Computed values

crystal; space group; theory; result
PbZr(BO3)2; R-3c; r2SCAN; "electron mass (in the ab plane) 2.2 m_e; electron mass (along c) 1.6 m_e"
LiAuS; Fddd; r2SCAN; "electron mass (along b) 0.18 m_e; electron mass (along c) 0.20 m_e; electron mass (along a) 0.43 m_e"